Calculated properties

1. 3C-GaP, substitutional nitrogen impurity at the phosphorus site adjacent to a substitutional zinc impurity at the gallium site, charge state -1, C_3v symmetry: r2SCAN average N–Ga bond length (3 bonds of the defect N, 64-site supercell, single k-point) 2.017 angstrom, total magnetic moment (spin contribution) 0 μB
2. dimerized Si(100)-(2×1) with one terminal Si-Cl bond per dimer atom, etch step (*Si)2(*SiCl)SiCl + HCl(g) → (*Si)2SiCl2 + *SiHCl (HCl breaking the Si-Si dimer bond; doped with As; As in place of a subsurface Si, two bonds from the site), simulation cell of 1.18 nm²: r2SCAN+rVV10 (remark: not checked against measurements; a state is metallic, and so sensitive to the k-mesh; for very heavy doping, and the dopant's effect is uncertain by about 0.1 eV) product energy relative to the separated reactants -0.05 eV
3. beta-Si3N4 (P63/m), B on Si's site next to a vacancy of N, on the N site with 3 Si neighbours at a mean 1.73 Å, net spin 1 μB at charge +1 and 0 μB at charge 0: r2SCAN (remark: one charge is never the lowest (negative U); this method missed its lab check) (1+/0) defect level above the top of the valence band 0.21 eV, (1+/0) defect level below the bottom of the conduction band 4.77 eV
4. N1 Ta1 (#187), (10-10) cleavage through a layer of substitutional Si on Ta sites, WC-type structure, 2.95 Si per nm² or 1 per 4 primitive surface cells, neutral cell, cleaved between planes 1.70 Å apart, N-terminated on one side and Ta-terminated on the other: r2SCAN (remark: r2SCAN probably overstates the clean faces' magnetism) largest magnetic moment on any atom after rigid separation by 0.9 Å 0.19 μB, largest magnetic moment on any atom after rigid separation by 1.4 Å 0.67 μB, largest magnetic moment on any atom after rigid separation by 2.2 Å 0.51 μB, largest site magnetic moment with the two halves moved rigidly far apart 0.42 μB
5. vanadium interstitial in amorphous Cu<sub>50</sub>Ta<sub>50</sub>, atom relaxed after insertion at the largest voids, unweighted mean over sites: RPBE on r2SCAN geometries (remark: not checked against measurements; a learned potential made the glass) insertion energy relative to bulk V 0.85 eV, saddle-point solution energy of the lowest-barrier hop vs. bulk V 1.85 eV
6. zircon-type HfSiO<sub>4</sub>, substitutional cobalt impurity at the hafnium site, spin-polarized, total moment 4 μB at charge state -1 and 3 μB at charge state -2: DD-r2SCAN (remark: a real capture probably passes through an excited state; such barriers missed their lab check, and real ones can be far lower) Marcus barrier for valence-band hole capture by the -2 charge state 0.96 eV
7. Ge (Fd-3m), ordered alloy with Si on 1 of 32 Ge sites, neutral Ge31Si cell of symmetry I-43m, in tension along [111], other stresses relaxed: r2SCAN dilatation at 1% applied strain in tension 0.8 %, dilatation at 2.5% applied strain in tension 1.7 %, dilatation at 5% applied strain in tension 3.8 %, dilatation at 7.5% applied strain in tension 5.8 %, dilatation at 10% applied strain in tension 7.9 %, dilatation at 12.5% applied strain in tension 10.0 %
8. unpassivated (001) face of β-Mo<sub>2</sub>N, ordered monolayer of the carboxylic acid C9H18O2 (R-COOH → RCOO* + ½ H2, R = octyl), areal density 5.54 nm⁻², 1-molecule supercell: rev-vdW-DF2 (remark: not checked against measurements; r2SCAN+rVV10's magnetism here may be an artefact) work function Φ of the uncoated substrate 4.14 eV
9. OH⁻-induced Si-H bond rupture in the SiH<sub>2</sub>(CH<sub>3</sub>)-H cluster of hydrogen-rich SiC or SiCO in water, associative attack at 1 molar etchant, with 3 more water molecules included explicitly: LC-ωPBE-D3(BJ)/SMD//B3LYP-D4 (remark: this method missed its lab check; the change with temperature is unreliable) log10 of the per-bond transition state theory rate in s⁻¹ at 80 °C in 1 M etchant 1.0
10. Ti3SiC2 (P63/mmc), K migration by the vacancy mechanism, on Si's site, paired with a vacancy of Si: RPBE on r2SCAN geometries (remark: the same calculation in r2SCAN missed its lab check) activation energy of diffusion at a fixed vacancy concentration 0.87 eV
11. amorphous multicomponent oxide with In, Ga and Zn cations in a mole ratio of 1:1:4, O atom (bonded to 4 Zn; 3.44 Å from the defect) at an O vacancy (charge +2; the missing O was bonded to 1 Ga and 3 Zn; nearest metals Ga at 1.8 Å, Zn at 2.0 Å, Zn at 2.3 Å, Zn at 2.5 Å and Ga at 2.9 Å): r2SCAN (remark: not checked against measurements; a learned potential made the glass; without the cell's charged background, about 0.2 eV higher per unit of positive charge; with the core hole its sign may differ) initial-state O 1s core-level binding energy shift relative to the O average in the defect-free film 0.60 eV, defect-induced initial-state shift in the O 1s binding energy of the same atom 0.39 eV
12. ordered Hf<sub>0.5</sub>Zr<sub>0.5</sub>O<sub>2</sub> (#7), substitutional aluminum impurity at the zirconium site adjacent to a substitutional nitrogen impurity at the oxygen site, polar orthorhombic, layer-by-layer Hf/Zr ordering on (001), defect charge +3, total spin 1/2, O site (nearest neighbors: 1 Hf + 2 Zr, avg. 2.11 Å), defect point group ≈ C1: PBEsol on HSE06 geometries total spin-up minus spin-down population of the Al atoms 0.02 electrons, total spin-up minus spin-down population of the Hf atoms 0.02 electrons, total spin-up minus spin-down population of the N atoms 0.52 electrons, total spin-up minus spin-down population of the O atoms 0.43 electrons, total spin-up minus spin-down population of the Zr atoms 0.01 electrons
13. CH<sub>3</sub>CH<sub>2</sub>I(a) → CH<sub>2</sub>CH<sub>2</sub>I(a) + H(a) on the Mo(110) surface with a preadsorbed bromine density of 5.3 atoms/nm², in-plane cell area 1.12 nm²: harmonic transition-state theory on r2SCAN+rVV10//rev-vdW-DF2 (remark: the same calculation in rev-vdW-DF2 missed its lab check on clean surfaces' barriers; the layer rearranges into a higher form than its reference, and a lower one may exist; the saddle is mainly another motion than the bond's breaking; further bonds break past the saddle) log10 of the forward rate constant in s⁻¹ at 200 °C 8.9, log10 of the forward rate constant in s⁻¹ at 300 °C 9.6, log10 of the forward rate constant in s⁻¹ at 400 °C 10.1
14. WSe<sub>2</sub>, 5 layers, stacking AbA BcB CbC BaB AcA, stacking listed bottom to top, anions in uppercase: rev-vdW-DF2 (remark: not checked against measurements; sensitive to the choice of valence shells) interlayer adhesion energy per interface 22.63 meV/Å²
15. HfO2/SiO2 on Si(001), O atom (bonded to 2 Si at 1.60 to 1.75 Å with an angle of 160°; 3.3 Å from the defect's centre; 0.1 Å into the Si from the Si/SiO2 interface at the channel's upper face) at interstitial H (charge -1; 0.9 Å into the Si from the Si/SiO2 interface at the channel's upper face) in a stack: r2SCAN ΔSCF on HSE06 geometries (remark: atoms' shifts narrowly missed their lab check; one small model of the interface) O 1s chemical shift relative to the same atom in the absence of the defect -1.40 eV
16. a single Ga adatom on Au(111): transition-state theory on PBEsol with r2SCAN+rVV10's prefactor (remark: the same calculation in r2SCAN+rVV10 missed its lab check on barriers; only a scale, as the barrier is under 3 kT) adatom hop rate per path along the easy diffusion direction at 250 °C 2e+11 s⁻¹, adatom hop rate per path along the easy diffusion direction at 400 °C 3.2e+11 s⁻¹
17. pristine Al(111) surface, reaction Me* + H* → CH4 (ligand's removal by adsorbed hydrogen; following CH4 → Me* + H*), A = 1.10 nm² per surface cell: RPBE//r2SCAN+rVV10 (remark: not checked against measurements) ΔE<sub>rxn</sub> (separated products) -1.12 eV, ΔE<sub>rxn</sub> (adsorbed products, before desorption) -1.07 eV, desorption energy of the volatile product -0.05 eV
18. α-cristobalite SiO<sub>2</sub>(101) with a single-silanol density of 4.9 nm⁻², reaction O-Si(SiCl3)Cl2* + tBuOH → O-Si(SiCl3)Cl(OtBu)* + HCl (co-reactant's ligand exchange; following O-H* + Si2Cl6 → O-Si(SiCl3)Cl2* + HCl; the grafted Si is bonded to one O of the surface; SiCl3 = trichlorosilyl), in-plane supercell area of 1.63 nm²: transition-state theory on rev-vdW-DF2//r2SCAN+rVV10 (remark: r2SCAN+rVV10 missed its lab check on barriers; a higher saddle may lie on the way) base-10 log of the elementary-step rate constant, in s⁻¹, from the adsorbed initial state at 100 °C 3.4, base-10 log of the elementary-step rate constant, in s⁻¹, from the adsorbed initial state at 200 °C 5.3, base-10 log of the elementary-step rate constant, in s⁻¹, from the adsorbed initial state at 300 °C 6.5, base-10 log of the elementary-step rate constant, in s⁻¹, from the adsorbed initial state at 400 °C 7.4
19. PtAl2 (Fm-3m), fluorite-type structure, under a constant hydrostatic tension of 2 GPa, in tension along [111], other stresses relaxed, stress and strain counted from the hydrostatic state: r2SCAN [1-10] lateral strain at a longitudinal tensile strain of 15% -5.0 %
20. Ta4N5 (I4/m), Sn on Ta's site: PBEsol on r2SCAN geometries (remark: not checked against measurements) dissolution energy of Sn with elemental bulk Sn and Ta as reference states 5.43 eV
21. atom of tungsten replacing aluminum at the coincidence interface joining the (111) face of Al<sub>3</sub>Sc to the (0001) face of ruthenium, interface of 3:13 surface cells, lattices rotated 16.1° relative to each other, Ru strain components 2.7% and 2.7%, one Al atom per 0.87 nm² replaced by the solute at 1.1 Å from the interface: r2SCAN (remark: not checked against measurements; an idealized interface, with no sites tried inside the Ru) energy of the segregated solute minus that of the solute on a substitutional site in bulk Al<sub>3</sub>Sc 0.04 eV
22. Ti2N (P42/mnm), S trapped at a vacancy of N, S next to 6 Ti: r2SCAN closest S-Ti contact 2.23 angstrom, off-centre distance of sulfur from the closest ideal nitrogen site (vacated) 0.00 angstrom
23. amorphous In-Ga-Zn oxide (In:Ga:Zn = 5:1:3), O atom (bonded to 3 In and 1 Zn at 2.04 to 2.21 Å), defect-free, quenched sample 6: LAK on r2SCAN geometries (remark: such values missed their lab check; a learned potential made the glass) ¹⁷O C_Q 1.77 MHz
24. the gas-phase ligand exchange BBr2CH2CH3 + Zn(C2H5)2 → BBr(CH2CH3)2 + Zn(C2H5)Br: transition-state theory with Eckart tunneling on ωB97M-V//ωB97X-D3(BJ) (remark: not checked against measurements; overstated, as the saddle lies below the reactants) log₁₀[k<sub>∞</sub>(100 °C)/(cm³ molec⁻¹ s⁻¹)] -16.6, log₁₀[k<sub>∞</sub>(200 °C)/(cm³ molec⁻¹ s⁻¹)] -16.6, log₁₀[k<sub>∞</sub>(300 °C)/(cm³ molec⁻¹ s⁻¹)] -16.5, log₁₀[k<sub>∞</sub>(400 °C)/(cm³ molec⁻¹ s⁻¹)] -16.4